We ran r2SCAN+rVV10 on the etch step (*Si)3CF + HF(g) → (*Si)2CHF + *SiF (HF breaking the C-Si back bond) on 4H-SiC(000-1) surface with each topmost C atom terminated by one F atom (0.98 nm² supercell) (remark: on the hexagonally stacked one of this polytype's two terraces; other bonds change too) and found that its C-H distance at the transition state (a bond that the reaction forms) is 1.23 Å, its Si-F distance at the transition state (a bond that the reaction forms) is 1.76 Å, its scissile H–F bond length in the transition structure is 1.34 Å, its scissile C–Si bond length in the transition structure is 2.16 Å and its lower limit of the transition-state imaginary vibrational frequency is 799 cm-1.

We ran HSE06 on a pair made of substitutional silicon on the hafnium site and substitutional scandium on the hafnium site (Si_Hf–Sc_Hf) in o-hafnia (space group Pca2_1) (charge -2, spin 1/2, about C1 symmetry, nucleus: O with 1 Si at 1.68 Å and 2 Hf at 2.17 to 2.22 Å, 1.68 Å from the atom with the most spin) (remark: the electron may be partly the host's own) and found that its isotropic ¹⁷O HFCC is -68.5 MHz, its ¹⁷O dipolar hyperfine coupling T (A∥ = a_iso + 2T) is -10.8 MHz, its site spin magnetisation (Voronoi-cell integration) is 0.067 electrons, its spin-up minus spin-down s occupation in the atom's PAW sphere is 0.008 electrons and its PAW-sphere p spin population of the atom is 0.048 electrons.

We ran DD-r2SCAN on a pair made of substitutional zinc on the gallium site and substitutional lithium on the gallium site (Zn_Ga–Li_Ga) in gallium(III) nitride (lowest-energy configuration for each charge state) (remark: not checked against measurements) and found that its defect relaxation volume in charge state -1 at E_F = E_VBM is 4.9 Å³, its relaxation volume (charge state -1, electron reservoir at the CBM) is -1.1 Å³, its ∂E^f/∂ε_biax, (001) plane, tensile ε > 0, q = -1, E_F = VBM is -96 meV/%, its strain derivative of the defect formation energy for uniaxial stress along [100] (tensile strain positive), charge state -1, E_F at the VBM, minimum over defect orientations is -52 meV/% and its formation energy change per unit tensile strain under [100] uniaxial stress, highest value over orientations, q = -1, E_F at the valence band maximum is -22 meV/%.

We ran HSE06-D3(BJ) on r2SCAN+rVV10 geometries on ZrSSe (S-Zr-Se from the top) on PtSe2 halfway between AbC AbC and AbC BcA stacking (stacking sequence read from the bottom up, capital letters denote anions, lattice-matched by strain) (remark: not checked against measurements; sensitive to the layer spacing, which this method didn't relax) and found that its relative energy with respect to AbC AbC stacking is 56.01 meV per unit cell.

We ran r2SCAN ΔSCF on HSE06 geometries on an added Cl atom (bonded to 1 Hf at 2.50 Å and 1 Zr at 2.50 Å with an angle of 104°; 0.1 Å into the amorphous SiO2 from the interface) at an O vacancy with added Cl (charge +1; 0.1 Å into the amorphous SiO2 from the interface) in a stack of layer of (100)-oriented o-Hf0.5Zr0.5O2 with an amorphous SiO2 underlayer (remark: atoms' shifts narrowly missed their lab check; one small model of the interface; the alloy is an ordered stand-in) and found that its core-level Cl 2p3/2 binding energy (from the valence band maximum of orthorhombic Hf0.5Zr0.5O2, calibrated to one measured line) is 196.63 eV.

When a single Co adatom at a B step (with a triangular microfacet) of Ir(111) is calculated with transition-state theory on PBEsol with r2SCAN+rVV10's prefactor (remark: the same calculation in r2SCAN+rVV10 missed its lab check on barriers; the prefactor is assumed, and may be tenfold off), the exchange rate per path for step descent at 25 °C is 0.14 s⁻¹, the exchange rate per path for step descent at 100 °C is 62 s⁻¹, the exchange rate per path for step descent at 250 °C is 66000 s⁻¹ and the exchange rate per path for step descent at 400 °C is 3.1e+06 s⁻¹.

When the reaction Si2H6* → 2 SiH3* on Si-terminated tetragonal WSi2(112) precovered with 14.5 Si per nm² (1.24 nm² surface supercell) is calculated with harmonic transition-state theory on r2SCAN+rVV10//rev-vdW-DF2 (remark: the same calculation in rev-vdW-DF2 missed its lab check on clean surfaces' barriers; the surface itself rearranges; the layer rearranges into a lower form than its reference; an adsorbed state may be short-lived; the search may have missed a lower arrangement of the layer), the log10 k_fwd (s⁻¹) at 200 °C is 0.5, the log10 k_fwd (s⁻¹) at 300 °C is 2.3 and the log10 k_fwd (s⁻¹) at 400 °C is 3.6.

We ran rev-vdW-DF2 on CH2CCH* → CHCCH* + H* on N/Ti-terminated TiN(100) (remark: this method missed its lab check) and found that its activation energy from the adsorbed reactant is 1.89 eV.

When a Ga atom (with a share of the trapped electrons; neighbours O at 1.90, 1.90 and 1.91 Å; nearest metal Ga at 2.41 Å; 1.65 Å from the defect) at an O vacancy holding one H (charge -1; as H on metal; the missing O was bonded to 3 Ga; nearest metals Ga at 1.7 Å, Ga at 1.7 Å, Ga at 2.0 Å, Ga at 3.3 Å and Ga at 3.3 Å) in amorphous Ga2O3 is calculated with r²SCAN (remark: not checked against measurements; a learned potential made the glass; metals trap two of the electrons; without the cell's charged background, about 0.2 eV higher per unit of positive charge; with the core hole its sign may differ), the initial-state Ga 1s core-level binding energy shift relative to the Ga average in the defect-free film is -0.61 eV and the change in the atom's initial-state Ga 1s binding energy on introducing the defect is -0.72 eV.

We ran CCSD(T)//ωB97X-D3(BJ) on the abstraction WOF4(g) + GeH3(g) → WOF3(g) + GeH3F(g) (remark: the same calculation in ωB97M-V missed its lab check on transition metals' reaction enthalpies; strong spin-orbit coupling is left out) and found that its molar reaction enthalpy Δ_rH at T = 298 K is 10.1 kJ mol⁻¹.

We ran RPBE + harmonic transition-state theory on rescaled r2SCAN geometries and vibrations on O_i diffusion in zirconium mononitride (space group Fm-3m) (remark: not checked against measurements; most of the impurity would be trapped at vacancies, so a measured diffusivity would be lower) and found that its log₁₀ D (D in m²/s) at 100 °C is -34.6, its log₁₀ D (D in m²/s) at 400 °C is -21.7, its log₁₀ D (D in m²/s) at 800 °C is -15.8, its effective activation energy of diffusivity, −k_B d(ln D)/d(1/T), at 400 °C is 2.14 eV and its common logarithm of the diffusion frequency factor D₀ in m²/s at 400 °C is -5.7.

When interstitial H in amorphous In-W-Zn oxide (In:W:Zn = 3:1:2) (mean over sites) is calculated with HISS (remark: a learned potential made the glass; leaves out levels buried in the valence band, so may be too shallow), the ε_occ(H) − E_CBM, q = -1 is -3.44 eV.

When an intermediate of the gas-phase ligand exchange V(N(CH3)2)4 + AlH3 → VH(N(CH3)2)3 + AlH2(N(CH3)2) (doublet, with both the old and the new bonds) is calculated with ωB97X-D3(BJ), the V–N separation for the bond that undergoes scission in the reaction is 2.06 Å, the Mayer bond order for the vanadium–nitrogen bond that undergoes cleavage in the reaction is 0.55, the Al–H separation for the bond that undergoes scission in the reaction is 1.65 Å, the Mayer bond order for the aluminum–hydrogen bond that undergoes cleavage in the reaction is 0.62, the r_V–H (bond formed during the reaction) is 1.96 Å and the V–H Mayer BO (bond made in the reaction) is 0.33.

We ran rev-vdW-DF2 on solid Gd(C9H19N2)(C5Me5)2 (C9H19N2 has SMILES CCC(=NC(C)C)[N-]C(C)C) (molecular crystal, space group P21/c, Z = 4 in the primitive cell, hypothetical structure based on the Y analogue) and found that its density is 1.394 g/cm^3 and its lattice constant along the unique axis is 25.902 Å.

We ran HSE06 (relaxed in HSE06) + transition-state theory with r2SCAN prefactors on interstitial H in amorphous Ga-Zn oxide (Ga:Zn = 1:1) (162-atom sample no. 7) (remark: a learned potential made the glass; the activation energy is too high, to judge by measurements) and found that its E_a from an Arrhenius fit of the defect diffusivity over 100–400 °C, charge state +1 is 1.13 eV and its log10 of the pre-exponential factor of the diffusion coefficient in cm²/s, q = +1, from 100 to 400 °C is -2.1.

When the etch step (*O)3Si(OH) + H2O(g) + H2O(g) → (*O)2Si(OH)2 + *OH + H2O(g) (H2O breaking the Si-O back bond, with a second H2O as the proton's relay) on α-quartz SiO2(10-10) with 7.6 vicinal silanols per nm² (1.31 nm² supercell) is calculated with rev-vdW-DF2//r2SCAN+rVV10 (remark: r2SCAN+rVV10 missed its lab check on barriers; a better way to the gas may need less; a lower path may exist), the overall activation barrier including desorption (largest uphill energy difference from any state to a later one) is 2.99 eV.